Compound; Symmetry; Method; Bulk modulus B [GPa]
Mg3RhW4O16; P-1; r2SCAN+U; 144
KNaMgSnSe4; P2/c; r2SCAN+rVV10; 43
NaGaTi2O6 (sodium gallium titanium oxide); Cmcm; r2SCAN+rVV10; 87
La15Cu16O45(BO3); Cm; r2SCAN+U; 160
Sc5SeS4; R-3m; r2SCAN+rVV10; 105
Cu3Mg2VO6; C2/m; r2SCAN+rVV10; 147
Dy3InSe6; Pnnm; r2SCAN meta-GGA; 73
Hf2Ge2AsTe; P4mm; r2SCAN meta-GGA; 108